Computed values

Compound & Space group & Case & Functional & Remark & Result & expt. \\
\hline
CsYCN2F2 & P4/nmm, no. 129 & - & DFT (r2SCAN) & - & density 3.59 g/cm³; cohesive energy 5.58 eV/atom & - \\
Re2Cs2S5 & R-3c, no. 167 & - & r2SCAN+rVV10 & - & density 5.14 g/cm³; energy above competing phases 16 meV/atom; cohesive energy 4.61 eV/atom & - \\
Sn2MgBr4Cl2 & C2/m, no. 12 & - & r2SCAN+rVV10 & - & theoretical least direct gap 2.57 eV & - \\
ZnK4P2 & R-3m, no. 166 & - & r2SCAN+rVV10 & - & theoretical Kane energy of the transition across the least direct gap 0.00 eV & - \\
thorium germanate & F-43m, no. 216 & no spin & DFT (r2SCAN) & - & density 3.33 g/cm³; cohesive energy 6.18 eV/atom & ThGeO4 (scheelite (α), I41/a): density 8.05 g/cm³ (X-ray density) \\
LiCaF3 & Pm-3m & - & DFT (r2SCAN) & - & formation energy -3.7 eV per atom & - \\
AlTi2ZrH & P4/mmm, no. 123 & - & DFT (r2SCAN) & - & largest atomic moment 0.45 μB; magnetisation 0.00 T; size of the spin polarisation at Fermi level 0.0 %; lead of parallel spins over the best other order -10.5 meV per magnetic atom & - \\
InCl & P63mc & - & DFT (r2SCAN) & - & static dielectric constant 10 & - \\
Na2AgCd5 & I4/mmm & - & DFT (r2SCAN) & - & density 6.79 g/cm³; energy above competing phases 85 meV/atom; states at Fermi level 0.32 per eV per atom & - \\
AuKS & Pmma, no. 51 & - & DFT (r2SCAN) & without LO-TO splitting & highest zone-center phonon 350 cm⁻¹ & - \\
ZnAgLaAsP & P3m1, no. 156 & - & DFT (r2SCAN) & - & electronic permittivity 15.11; lowest optical vibration at Γ 64 cm⁻¹; highest vibration at Γ, with the longitudinal shift 280 cm⁻¹ & - \\
Rh3ScB2 & P-62m, no. 189 & - & DFT (r2SCAN) & - & volume 13 Å³ per atom & - \\